First-principles data

Task: estimate the DFT-r2SCAN result for the (01-12) surface of Y5Cu4Sb3 (space group P-3m1).
Answer: surface energy σ 0.92 J/m^2

Q: What does DFT-r2SCAN give for PbPd₂Sm (space group Pmma, No. 51)?
A: The volume per atom is 22.1 Å^3/atom.